First-principles data

r²SCAN run on Si, carbon–fluorine defect pair (C_Si–F_i), charge -1, Cs but nearly C2v symmetry, local vibrational mode: the 3rd highest of 3 (remark: less sure, as it changed much in a smaller cell) finished: harmonic vibrational frequency = 539 cm^-1, harmonic frequency with ¹³C substituted for ¹²C at the defect C atom = 526 cm^-1
PBEsol run on bare (0001)-oriented β-Si3N4 surface, band of the scissor of CH2 bonded to C and N (mixed with the umbrella of CH3 bonded to N; the lower in wavenumber of 2 such; one mode per cell) at the reacting site after the step Hf(NEtMe)4 → Hf(NEtMe)3* + NEtMe*, A_cell = 1.5 nm² (remark: such values missed their lab check in r2SCAN+rVV10; the product may have lower forms) finished: harmonic frequency = 1369 cm^-1
rev-vdW-DF2 run on amorphous SiO2 with 4.1 OH per nm², band of the O-H stretch of hydrogen-bonded OH bonded to Si (one mode per cell) at the reacting site after the step O-H* + O-SiCl3* → (O)2SiCl2* + HCl (earlier: SiCl4 binds at O-H and loses Cl as HCl), 1.5 nm² cell (remark: such values missed their lab check in r2SCAN+rVV10; one small patch, and a learned potential made the glass; the product may have lower forms) finished: harmonic frequency = 3540 cm^-1